Computed values

## Zn2SnSiO6 (R3)
SevenNet-0+D3(BJ) (machine-learned potential) results
remark: without LO-TO splitting
top zone-centre optical mode: 675 cm-1